GdIn3 in Pm-3m, cubic
functional: DFT-PBE
unit-cell parameter a: 4.675 angstrom
measured: a = 4.61 Å (AuCu3 type, X-ray diffraction)

nickel chromite (NiCr2O4) in Fd-3m, cubic
functional: vdW-DF2
unit-cell parameter a: 8.502 angstrom
measured: a = 8.305 Å (spinel)

gallium arsenide (GaAs)
functional: HSEsol
unit-cell parameter a: 5.629 angstrom
measured: a = 5.65 Å (unstrained)

LiO8W2Yb in P2/c, monoclinic
functional: DFT (LDA)
unit-cell parameter a: 4.902 angstrom
b lattice parameter: 5.755 angstrom
lattice parameter c: 10.719 angstrom
unit cell parameter beta: 114.69 °